compound & system & method & remark & decadic logarithm of the forward rate constant in 1/s, corrected for zero-point energy, at 125 °C & decadic logarithm of the forward rate constant in 1/s, corrected for zero-point energy, at 400 °C \\
\hline
undercoordinated Si atom (two bonds to O, one to Si, one dangling) near the boundary between SiO$_2$ and the (110) surface of Si$_{0.75}$Ge$_{0.25}$ strained to a Si substrate & 1.4 Å into the amorphous SiO2 from interface 1, total charge 0, reaction: Si-H + HCl → Si-Cl + H2 & r2SCAN + transition-state theory with a kT/h prefactor & one path at one site in one model; not checked against measurements & -2.3 & 4.1 \\
O dangling bond with a single Si back-bond near the SiO$_2$/Si(110) interface & 5.7 Å into the amorphous SiO2 from interface 1, total charge 0, reaction: O-H → bare O + H on a nearby anion & HSE06 + transition-state theory with a kT/h prefactor & one path at one site in one model; not checked against measurements & -18.3 & -5.3 \\